Calculated properties

r²SCAN+rVV10 predicts that C18H24O2 (space group P-1) has an elastic constant (C45) of -0.1 GPa, an elastic constant (C46) of -1.0 GPa and an elastic constant (C56) of 2.4 GPa.
r²SCAN+rVV10 gives Rb2ScSe3 (space group Cmcm) an electrons per atom (filled shells, Rb 4p) of 6.0, a band centre from the Fermi level (filled shells, Rb 4p) of -11.26 eV, an electrons per atom (filled shells, Sc 3d) of 1.7, an electrons per atom (filled shells, Se 4p) of 4.8 and a band centre from the Fermi level (filled shells, Se 4p) of -2.24 eV.
DFT-HSE06 gives Ba2Cr2OSe2F2 (space group I4/mmm) a calculated band gap of 1.55 eV.
DFT-r2SCAN predicts that ScNi4In (space group F-43m) (remark: metallic, and in good metals electrons carry most of the heat) has an electronic thermal conductivity by Wiedemann Franz at 300 K of 31 W/(m K), a bulk over shear modulus of 2.32, a longitudinal sound speed of 5.61 km/s, a transverse sound speed of 2.93 km/s, a mean sound speed of 3.28 km/s, a Debye temperature of 412 K and a minimum lattice thermal conductivity of 1.1 W/(m K).
DFT-r2SCAN predicts that CaPd2SbH (space group Cmcm) has a resistivity times mean free path along worst axis of 35.6 ×10⁻¹⁶ Ω m².
DFT-r2SCAN predicts that Ir-193 Mossbauer data on NbMoRhIr (space group Pmmm) has an isomer shift against Ir metal (Ir) of 1.32 mm/s.
r²SCAN shifted to the HSE06 gap predicts that scandium trihydroxide (space group R-3) has a refractive index at long wavelengths of 1.70, an electronic permittivity of 2.88, a refractive index at 589 nm of 1.72, a birefringence at long wavelengths of 0.006, a birefringence at 589 nm of 0.006 and a Abbe number of 54.
DFT-r2SCAN predicts that ordered Zr0.5Ti0.5As (space group P-6m2) has a nearest neighbours (Ti–As) of 2.54 Å and a nearest neighbours (Zr–As) of 2.68 Å.
DFT-r2SCAN predicts that Rb2KHgF5 (space group Immm) has a mean Bader charge (Rb) of 0.89 e, a mean Bader charge (K) of 0.92 e, a mean Bader charge (Hg) of 1.27 e and a mean Bader charge (F) of -0.80 e.
DFT-r2SCAN predicts that Cu7Zn2Al2 (space group Imm2) has a field gradient Vzz (Al) of 1.87 ×10²¹ V/m², a field gradient's asymmetry (Al) of 0.62, a quadrupole coupling size (Al) of 6.63 MHz and a highest NQR line (Al) of 1.87 MHz.
DFT-r2SCAN predicts that TiRuSi (space group Ima2) has a mean interband ε2 from 800 to 2500 nm of 28.
DFT-r2SCAN gives LaPd2Al3 (space group Cmcm) an electrons per atom (filled shells, Al 3p) of 2.1 and a band centre from the Fermi level (filled shells, Al 3p) of -3.11 eV.